Formula, Symmetry, System, Theory, Remark, E_vac − E_CBM [eV], experimental value
Al₂GeO₇Si, "Cm, No. 8", "(010) slab, 7.8 Å thin film", PBE, -, 4.47, -
platinum disulfide, "P3̄m1, No. 164", "2D sheet, 3-layer", rev-vdW-DF2, -, 4.92, -
GeSb₂SeTe₃, -, "V_Se⁰ in a sheet, 28-atom host supercell", PBEsol, doubtful, 4.09, -
gallium(II) sulfide, "R3̄m, No. 166", "2D sheet, 4-layer", PBE+D3(BJ), -, 3.93, -
Cl₃I₃Sb₂, "P31m, No. 157", "2D sheet, 1L", PBE0@PBE, doubtful, 3.93, -
S₂Se₂TeZn₅, "I4̄m2, No. 119", "(100) slab, 8.1 Å thin film", HSE06, -, 3.38, -
CdMgO₄Zn₂, "Amm2, No. 38", "(010) slab, 7.9 Å thin film", r2SCAN, -, 5.62, -
AlAs₃GaIn, "C222₁, No. 20", "(110) slab, 5.5 Å thin film", r2SCAN, -, 4.12, -
GaInO3, R-3, "(0001) surface, 14.1 Å film", r2SCAN, -, 3.89, -
CuPt-ordered As₂GaIn, "R3m, No. 160", "(112̄0) slab, 6.3 Å thin film", r2SCAN, -, 4.53, -
tetragonal scheelite bismuth vanadate, -, "(001) slab, 8.7 Å thin film", optB86b-vdW, -, 5.36, -
WZ aluminum arsenide, -, "(101̄0) slab, 10.4 Å thin film", r2SCAN+D4, -, 3.74, "AlAs (zincblende, F-43m): electron affinity = 3.5 eV (298 K)"
cesium hexabromoplatinate, -, "(110)-oriented film, ~8 Å thick", HSE06, -, 4.48, -
AlAsIn₂P₂, "P3m1, No. 156", "(112̄0) slab, 4.1 Å thin film", PBEsol, -, 3.72, -
SSeW, "Pm, No. 6", "2D sheet, 1L", r2SCAN+D3(BJ)-ATM, doubtful, 3.44, -
B1 silver chloride, -, "(001) slab, 16.8 Å thin film", PBEsol, -, 4.73, AgCl (Fm-3m): electron affinity = 3 eV
stishovite (silica), -, "(100) slab, 12.6 Å thin film", LAK, -, 3.39, SiO2 (phase not stated): electron affinity = 0.9 eV
As₂CdSrZn, "P3m1, No. 156", "(112̄0) slab, 4.3 Å thin film", PBEsol, -, 3.27, -
S₃Sb₄Te₃, -, 2D sheet, PW91, doubtful, 5.01, -
Au2WS4, P-42m, "sheet, 1 layer", PBE, -, 3.74, -
AsGaIn₂Sb₂, "Imm2, No. 44", "(010) slab, 20.2 Å thin film", HSE06, -, 4.52, -
lonsdaleite (carbon), "P6₃/mmc, No. 194", "(101̄1) slab, 6.8 Å slab, dangling bonds saturated with H", PBE, -, 0.84, -
CdMg₂O₃, "Immm, No. 71", "(010) slab, 6.7 Å thin film", PBE, -, 3.28, -
HgTe₂Zn, "P3m1, No. 156", "(112̄0) slab, 4.5 Å thin film", PBE, -, 3.46, -